Computed values

ωB97X-D3(BJ) predicts that gaseous AuCl⁻ (doublet, anion of: gold monochloride) has a distance between Au and Cl of 2.418 angstrom.

ωB97X-D3(BJ) predicts that gaseous AuCl(PH3)⁻ (doublet, anion of: chloro(phosphine)gold) (remark: the ion may have a lower form) has a distance between Au and Cl of 2.387 angstrom, a distance between Au and P of 2.339 angstrom and a θ_Cl-Au-P of 173 °.

PBE0-D3(BJ) predicts that gaseous AuCl(NMe3) has an Au-Cl bond distance, center to ligand of 2.226 angstrom, an Au-N bond distance, center to ligand of 2.095 angstrom, an IAO net atomic charge on the central gold atom of 0.33 e and a net Bader charge on the Au center of 0.27 e.

ωB97X-D3(BJ) gives gaseous AuCl(C2H4)⁺ (doublet, cation of: chloro(ethylene)gold) a distance between Au and Cl of 2.238 angstrom, a gold–carbon distance (centre to ligand) of 2.230 angstrom and a C2H4-Au-Cl angle of 180 degrees.